DFT results

TbGa₆ [P4/nbm]
functional: r2SCAN
Ga–Ga nearest-neighbor distance: 2.42 Å
closest Tb–Ga contact distance: 3.06 Å